{"formula": "elementary step Ir(cyclo[CH2CHCHCHCHCH])(MeCp)(ads) → Ir(MeCp)(ads) + cyclo[CH2CHCHCHCHCH](ads) on Ir(100)", "xc": "harmonic transition-state theory on r²SCAN+rVV10//rev-vdW-DF2", "remark": "the same calculation in rev-vdW-DF2 missed its lab check on barriers; the barrier may be too low, as DFT didn't follow the whole path", "log10 of the backward rate constant in s⁻¹ (300 °C, per site at unit coverages)": 0.2}